Computed values

Sr₆LaCuNi₄Te₄O₂₄ [P1̄]; r2SCAN+U; ΔEf: -2.10 eV per atom
ordered AlSb₀.₅As₀.₅ [Pmm2]; r2SCAN+rVV10; mass per unit volume: 4.03 g/cc; formation energy with respect to competing phases: 30 meV per atom; cohesive energy: 3.73 eV per atom